First-principles data

| Crystal | Symmetry | Case | Theory | Remark | Ionization potential [eV] |
|---|---|---|---|---|---|
| LiZnCl₃ | Cmc2₁ | 2D sheet, 2 layers | r2SCAN+D3(BJ) | - | 8.14 |
| Ba₂HfSe₄ | I4/mmm | (100) face, 12.8 Å film | DFT-PBEsol | - | 4.47 |
| HfGeO4 | P21212 | (010) surface, 10.0 Å film | DFT-PBEsol | - | 6.48 |
| IST | P-3m1 | (10-10) face, 7.5 Å film | DFT-HSE06 | doubtful: this k-mesh is coarse for a metal | 4.43 |